First-principles data

We ran PBE+D3(BJ)+U on the lithium zinc cadmium arsenide Li4ZnCd3As4 (space group P-43m, cubic) and found that its theoretical band gap is 0.4 eV.
We ran r2SCAN on Vac(N)^× in In2CN (space group R-3m, rhombohedral) (28-atom host supercell, chemical potentials taken from the elemental phases) and found that its defect formation energy is -0.2 eV.
When a (001)-oriented surface of aluminum scandium nitride AlSc2N3 (space group Immm, orthorhombic) (18.5-Å-thick slab) is calculated with revPBE, the ionization potential is 2.8 eV.
We ran PBEsol on Y8BiSb3S6 (space group P-6m2, hexagonal) and found that its energy of mixing from Y4Sb2S3 and Y4Bi2S3 in the P-6m2 structure is 4.613 meV/atom.
When a (001)-oriented surface of Nb-Mo compound Nb3Mo4 (space group C2/m, monoclinic) (14.2-Å-thick slab) is calculated with PBE, the mean distance to the nearest neighbour is 2.713 Å, the distance between the film's outermost nuclei is 12.85 Å and the shortest distance between two atoms is 2.670 Å.
When the scandium indium nitride Sc3In2N5 (space group C2/m, monoclinic) is calculated with PBE0+D3(BJ), the theoretical smallest direct gap is 3.359 eV.
When a (100)-oriented surface of zirconium titanium nitride ZrTi4N5 (space group C2/m, monoclinic) (17.5-Å-thick slab) is calculated with r2SCAN, the density of states within about 0.2 eV of the Fermi level is 0.368 states/eV per atom.
We ran PBE on a (010)-oriented surface of orthorhombic zinc monoantimonide (space group Pbca, orthorhombic) (3.9-Å-thick slab) (remark: doubtful) and found that its theoretical band gap is 0.9 eV. Measurements on bulk ZnSb (Pbca) find a band gap of 0.5 eV (298 K).
We ran LDA on I substituting for S (next to 3 Ta) in TaMoS4 (space group P-6m2) (1 in 16) (remark: doubtful: it includes the strain energy of another functional's geometry) and found that its substitution energy is 0.4 eV.
We ran LDA on the titanium cobalt nickel silicide Ti2CoNiSi8 (space group Cmmm, orthorhombic) and found that its density of states within about 0.4 eV of the Fermi level is 0.389 states/eV per atom.
We ran PET-OMAD-S+D3(BJ) (machine-learned potential) on Na3Cl2I (space group P-3m1, trigonal) and found that its volume is 24 Å³ per atom.
We ran r2SCAN on Zn(Al) in Al-Cu compound Al2Cu (space group P-3m1, trigonal) (25% Zn doping) and found that its density of states within about 0.4 eV of the Fermi level is 0.294 states/eV per atom.
We ran PBE on the lithium silver nitride Li7Ag2N3 (space group R-3m, rhombohedral) and found that its volume is 12 Å³ per atom.
We ran LDA on Na3TaSb2O9 (space group P-3m1, trigonal) and found that its theoretical band gap is 1.9 eV.
We ran PBEsol on titanium trialuminide (space group C2/m, monoclinic) and found that its density of states within about 0.4 eV of the Fermi level is 0.589 states/eV per atom.
We ran PBE+D3(BJ) on Te(i)^× in indium gallium telluride InGa3Te4 (space group P3m1, trigonal) (32-atom host supercell, chemical potentials taken from the elemental phases) and found that its defect formation energy is 1.2 eV.